Compound, Symmetry, System, Functional, Remark, Result
interstitial Rh in amorphous GeS₂, -, "charge +1, Fermi level at mid-gap, mean over cells' lowest sites", r²SCAN, not checked against measurements; a learned potential made the glass; the guest binds to a flaw of the glass in some cells; the glass settled further in some cells, formation energy in the Rh-rich limit (bulk Rh reference) 0.03 eV; E_sol vs. isolated Rh atom -5.38 eV
non-crystalline Ga-Zn oxide of metal composition Ga:Zn = 1:5, -, "Ga atom (bonded to 4 O; 3.58 Å from the defect) at an O vacancy holding one H (charge -1; as H on metal; the missing O was bonded to 4 Zn; nearest metals Zn at 1.6 Å, Zn at 1.7 Å, Zn at 1.7 Å, Zn at 2.2 Å and Zn at 3.5 Å)", r²SCAN, "not checked against measurements; a learned potential made the glass; metals trap two of the electrons, and in HSE06 such forms are almost never as stable as charge +1; without the cell's charged background, about 0.2 eV higher per unit of positive charge; with the core hole its sign may differ", "Ga 1s binding energy shift without final-state effects, relative to the Ga average in the defect-free film -0.12 eV; defect-induced initial-state shift in the Ga 1s binding energy of the same atom -0.10 eV"
AlAs, -, "oxygen-oxygen pair (O(As)–O(As)), charge +2, C2v symmetry, local vibrational mode: the 5th highest of 10 found about its light atoms", r²SCAN, further local modes may be missing; may lie within the host's longitudinal optical band, change in harmonic vibrational wavenumber when oxygen-18 replaces both oxygen-16 atoms of the defect -2.1 cm^-1
SiH₃(NiPr₂) adsorbed on the hydroxylated (0001) surface of wurtzite ZnO with 5.6 bridging OH per nm², -, "coverage 0.92 per nm², reacted: split into SiC6H16N (on O) and H (on Zn), 1 Si-H bond opened", RPBE-D3//r2SCAN+rVV10, not checked against measurements; the slab has an unscreened polarization field; other products may be lower, reactive adsorption energy E_ads vs. gas-phase adsorbate (more negative = stronger binding) -2.08 eV
gas-phase abstraction Ru(EtCp)(dmpd) + F → Ru(CH3C(CH2)CHC(CH2)CH2)(EtCp) + HF, -, "dmpd: 2,4-dimethylpentadienyl", ωB97X-D3(BJ), -, "length of the reacting C–H bond in the first reactant 1.10 angstrom; C-H Mayer BO (reacting bond, reactant 1) 0.96; Hirshfeld atomic charge on ruthenium in reactant 1 0.34 e; net atomic charge on the first reactant's reaction-site C from Hirshfeld population analysis -0.11 e"
bare Mo(110), -, "band of the bend of CH bonded to two C and two Mo (mixed with the bend of CH bonded to two C and Mo; C-C stretch of CH bonded to two C and two Mo; the 6th highest in wavenumber of 7 such; 2 modes per cell) at the reacting site after the step RuCp2 → Ru(C5H5)* + C5H5*, 1.1 nm² cell", r2SCAN+rVV10, such values missed their lab check in r2SCAN+rVV10; the product may have lower forms, harmonic wavenumber of the lowest mode in the band 870 cm^-1; highest harmonic frequency in the band 875 cm^-1
the reactant complex of the gas-phase protolysis GeH(OH)3 + H2O → Ge(OH)4 + H2, -, singlet, ωB97X-D3(BJ), -, "entropy with respect to the infinitely separated reactants (298 K, 1 bar) -138.6 J/(mol K); sum of Hirshfeld atomic charges Σq over the fragment from reactant 1 -0.02 e"
gaseous GeH3(SMe), -, name: (methanethiolato)germane, binary-encounter-Bethe (BEB) theory on G0W0 levels//ωB97X-D3(BJ), not checked against measurements, total EI cross section (10 eV) 0.173 Å²; total EI cross section (12 eV) 0.756 Å²; total EI cross section (15 eV) 2.40 Å²; total EI cross section (20 eV) 5.41 Å²; total EI cross section (30 eV) 9.34 Å²; total EI cross section (50 eV) 11.9 Å²
h-BN, P6₃/mmc, "nitrogen-vacancy pair (N(B)–V(B)), at the measured lattice, charge 0, spin 1/2, about Cs symmetry, nucleus: B with 3 N at 1.40 to 1.46 Å, 2.84 Å from the atom with the most spin", HSE, -, ¹¹B quadrupolar coupling constant CQ 3.71 MHz; ηQ 0.29; local spin population from Voronoi analysis -0.004 electrons; s-orbital spin population in the atom's PAW sphere -0.002 electrons; p-projected spin magnetization within the atom's PAW sphere -0.007 electrons
gaseous ZrCl2(NMe2)2, -, name: dichlorobis(dimethylamido)zirconium, binary-encounter-Bethe (BEB) theory on G0W0 levels//ωB97X-D3(BJ), not checked against measurements, total EI cross section (70 eV) 28.5 Å²; total EI cross section (100 eV) 27.6 Å²; total EI cross section (200 eV) 21.7 Å²; total EI cross section (500 eV) 12.6 Å²; total EI cross section (1000 eV) 7.59 Å²
NH₃-promoted aqueous hydrolysis of the Si-Si bond of SiHF₂-SiH₃ (Si cluster model), -, "3 further explicit waters, etchant at 1 mol/L, associative path", ωB97M-V/SMD//B3LYP-D4, this method missed its lab check, "electronic energy of the pre-reaction complex with respect to the separated reactants -31.8 kJ mol⁻¹; TS1 electronic energy relative to infinitely separated reactants (Si-O bond forming, 2 H transfers) -26.1 kJ mol⁻¹; electronic energy of INT1 (adduct) relative to the isolated reactants -94.4 kJ mol⁻¹; electronic energy of TS2 (Si–Si bond cleavage) relative to separated reactants -33.3 kJ mol⁻¹; electronic energy of the second intermediate (bond cleaved, new group on the central atom) relative to the separated reactants -42.9 kJ mol⁻¹; ΔE(TS3) vs. separated reactants (2 H transfers) -18.6 kJ mol⁻¹"
AlSb, -, "oxygen incorporated on the antimony sublattice (O(Sb)), charge +1, O relaxed off the site, no free-carrier scattering, 1e20 defects/cm³", r2SCAN + T-matrix and Boltzmann transport, this method missed its lab check on dopants that give free carriers, lattice thermal conductivity at 300 K with defect scattering from the mass difference only 32.3 W/m·K
amorphous In-Ga oxide (In:Ga = 2:1), -, "O atom (bonded to 3 In and 1 Ga; 3.01 Å from the defect) at two interstitial H from a split H2 (charge 0; as one H on metal and a hydroxyl; the metals nearest to either H are In at 1.7 Å, Ga at 2.5 Å, In at 2.7 Å, In at 2.8 Å and In at 3.0 Å)", LAK on r2SCAN geometries, such values missed their lab check; a learned potential made the glass, ¹⁷O C_Q 2.19 MHz
Ga₃AlP₄, P4̄3m, "boron incorporated on the phosphorus sublattice (B(P)), an ordered alloy", DD-RSH-CAM, -, "zero-phonon line (ZPL) for electron capture at q = -1 1.50 eV; relaxation energy for electron capture in charge state -1 0.26 eV; mean phonon energy Eph for capture of an electron by the -1 charge state 49 meV; lower limit of the Huang-Rhys parameter for electron capture at q = -1 5.4; classical NMP barrier (e⁻ capture, initial charge state -1) 1.48 eV; luminescence peak if a centre of charge -1 captures an electron radiatively 1.24 eV"
gaseous B(NH2)(NHtBu)2, -, name: aminobis(tert-butylamino)borane, B2GP-PLYP-D3(BJ)//ωB97X-D3(BJ), not checked against measurements, adiabatic IE 7.64 eV
β-Si₃N₄ (0001) facet functionalized with NH₂ at 6.0/nm² and NH at 6.0/nm², -, "N atom (in BClH3N2; bonded to 2 H and N; donating an H bond to N) of the adsorbed product of the step N-BCl2* + N2H4 → N-BCl(NHNH2)* + HCl (earlier: BCl3 binds at N-H and loses Cl as HCl), coverage 0.67 per nm²", r2SCAN ΔSCF on r2SCAN+rVV10 geometries, not checked against measurements; the product may have lower forms, "ΔEB(N 1s) relative to N coordinated by 2 H and one N in N₂H₄ gas -2.45 eV; initial-state contribution to the N 1s core-level shift relative to N bonded to 2 H and N in gas-phase N₂H₄ -0.79 eV; relaxation contribution to the N 1s chemical shift, referenced to nitrogen bonded to 2 H and one N in the free N₂H₄ molecule -1.66 eV"
a Ga vacancy near the interface of pseudomorphic Al0.25Ga0.75N on GaN(0001), -, "1.0 Å into the GaN from interface 1, the Ga face, (0001), of GaN against Al0.25Ga0.75N, at a site bonded to 4 N", HSE, one site in one model; this method missed its lab check, "14N isotropic hyperfine interaction at the main spin-bearing atom, charge state 0 12.5 MHz"
H_O (one H on an O site) in amorphous In-Si-Zn oxide with In:Si:Zn = 3:1:2, -, "Fermi level at the conduction band minimum, against ½O2 and ½H2", HSE, "a learned potential made the glass; not checked against measurements; some of its traps are shallow in r2SCAN, and may ionise in a larger cell; at some sites another trap is over 1 eV lower", formation energy spread (1σ) over sites at charge -1 0.46 eV
bare (0001)-oriented α-Al₂O₃ substrate, -, "ordered monolayer of the carboxylic acid C7H5F9O2 (R-COOH → RCOO* + H*, R = 1H,1H,2H,2H-perfluorohexyl, H* on a surface anion), 2.56 molecules per nm², 1 per cell", r2SCAN+rVV10 on rev-vdW-DF2 geometries, not checked against measurements; includes a rearrangement of the surface, energy change per molecule on reaction of the gas with the uncoated surface (negative if energy is released) -2.91 eV
glassy ZnSnO₃, -, "reaction Zn-O + NH3 → Zn-NH2 + H-O of one molecule with one Zn-O bond, mean over 3 typical bonds", r2SCAN+rVV10, this method missed its lab check on reaction energies; a learned potential made the glass; the search is unsure in glasses with a metal; at some sites it includes a lasting rearrangement of the glass; at some sites the energy may include a settling of the glass, "net reaction energy E_rxn (reference: molecule in vacuum and empty glass matrix, negative values favorable) 1.08 eV"
SiCl₄ adsorbed on silicon-terminated PtSi(011) (lattice axes b < a < c) with a precoverage of 17.7 Pt per nm², -, 1.58 nm² cell, RPBE//rev-vdW-DF2, the same calculation in rev-vdW-DF2 missed its lab check on clean surfaces, Ead (negative = bound) 0.36 eV
clean (1̄11) facet of m-HfO₂, -, "band of the Hf-F stretch of F bonded to Hf and Mo (mixed with the symmetric Mo-F stretch of F bonded to Hf and Mo; the highest in wavenumber of 3 such; one mode per cell) at the reacting site after the step MoF6 → MoF5* + F*, 1.3 nm² cell", r2SCAN+rVV10, "not checked against measurements; other bonds also changed, which the equation doesn't show; the product may have lower forms", IIR per cell (E ⊥ surface) 150 km/mol
WC, P6̄m2, "indium diffusing by the vacancy mechanism, on W's site, paired with a vacancy of W", PBEsol on r2SCAN geometries, the same calculation in r2SCAN missed its lab check, activation energy of diffusion at a fixed vacancy concentration 3.37 eV
polar orthorhombic (Pca21) HfO2 with Y on 12.5% of the cation sites and W on 6.25% of the cation sites, -, "stress-free, one quasi-random Hf26Y4W2O64 cell, uniform polarization reversal with the polar and spacer layers swapping roles", GGA-PBEsol, not checked against measurements, "reaction energy of polarization switching, E_final − E_initial, without dopant rearrangement 5.8 meV per formula unit; half the switched polarization along c 49.1 μC cm⁻²"
rock salt Al0.67Sc0.33N with Mg on 4.17% of the cation sites and Hf on 4.17% of the cation sites, -, "stress-free, one quasi-random Al28Sc16Hf2Mg2N48 cell", GGA-PBEsol, not checked against measurements, a-axis length 4.246 angstrom
gaseous MoH(CO)2, -, name: dicarbonylhydridomolybdenum, G0W0@ωB97X-D3(BJ)//ωB97X-D3(BJ), not checked against measurements, "binding energy of the occupied level numbered 1 from the HOMO, degenerate sets counted once 7.6 eV; binding energy of the occupied level numbered 2 from the HOMO, degenerate sets counted once 8.1 eV; binding energy of the occupied level numbered 3 from the HOMO, degenerate sets counted once 8.4 eV; binding energy of the occupied level numbered 4 from the HOMO, degenerate sets counted once 10.6 eV; binding energy of the occupied level numbered 5 from the HOMO, degenerate sets counted once 13.9 eV; binding energy of the occupied level numbered 6 from the HOMO, degenerate sets counted once 14.7 eV"
interstitial O near the interface of amorphous Al2O3 on amorphous SiO2, -, "5.6 Å into the amorphous SiO2 from interface 1, bonded to 1 O + 1 Si at charge +1, bonded to 2 Si at charge -2", HSE, one site in one model, "total spin magnetic moment (q = 0) 0.00 μB; O–O bond length, the shortest bond of the O atom, in charge state 0 1.446 angstrom; intrinsic atomic orbital charge, O atom, q = 0 -0.47 e"
[Ge(C₂H₃NO₂)(OH)₄]²⁻(aq), -, "octahedral, singlet, ligand bound by 1 O on N and 1 carbonyl O; ligand, in any protonation state: acetohydroxamate", ωB97M-V/SMD//B3LYP-D4 with no outer waters, -, E(HOMO) -7.876 eV; lowest virtual orbital energy εL (possibly a diffuse state) 0.915 eV; ΔE_solv (continuum model) -898.8 kJ mol⁻¹; dipole moment in the center-of-mass frame 6.68 D
an O vacancy with added F near the interface of monoclinic HfO2(001) on amorphous SiO2, -, 0.7 Å into the monoclinic HfO2 from interface 1, HSE, one site in one model; shallow levels aren't counted; its rebonding leaves an atom further out short of a bond, stable charge q for EF at the VBM of monoclinic HfO₂ 1 e; lowest-formation-energy charge state for EF at the conduction band edge of m-HfO₂ -1 e
an O vacancy near the interface of nitrided SiO2 on the polar faces of 4H-SiC, -, "5.6 Å into the amorphous SiO2 from interface 1, the Si face, (0001), of 4H-SiC against nitrided SiO2, total charge 0, reaction: Si-Si + HF → Si-F + H-Si", HISS + transition-state theory with a kT/h prefactor, "one path at one site in one model; an end point may not be fully relaxed; may include a change elsewhere in the stack; more than one step, with one saddle converged; not checked against measurements", "lg(kf/s⁻¹), ZPE-corrected, at 125 °C -6.0; lg(kf/s⁻¹), ZPE-corrected, at 400 °C 1.9; log10 k_−1 (k_−1 in s⁻¹, reverse step, ZPE-corrected) at 125 °C -42.0; log10 k_−1 (k_−1 in s⁻¹, reverse step, ZPE-corrected) at 400 °C -19.3"
Si3N4 on Si(111), -, Si atom (bonded to 2 N at 1.76 to 1.79 Å and 2 Si at 2.32 to 2.52 Å; 1.1 Å from the defect's centre; 2.4 Å into the amorphous Si3N4 from the interface) at an N vacancy (charge -1; 2.2 Å into the amorphous Si3N4 from the interface) in a stack, PBEsol ΔSCF on HSE06 geometries, atoms' shifts narrowly missed their lab check; one small model of the interface; the frozen core made Si's shifts 12% too large in test molecules; includes this model's interface dipole, "Si 2p BE shift (zero at the mean line inside defect-free Si) 1.09 eV; initial-state (IS) core-level shift ΔEIS of Si 2p, with the mean binding energy inside the defect-free silicon taken as zero 0.37 eV; final-state component of the Si 2p CLS (vs. defect-free Si interior average) 0.72 eV"
glassy Na₂Si₂O₅, -, "reaction Si-O + HF → Si-F + H-O of one molecule with one Si-O bond, at one 1.67 Å bond picked as typical, with the attacked Si bonded to 4 O, and the leaving O to 2 Si at an angle of 128° to the bond", PBE0-D3(BJ) on r2SCAN+rVV10 geometries, a learned potential made the glass; the highest of 2 saddles, calculated HOMO–LUMO gap of the transition-state cell at Γ 5.73 eV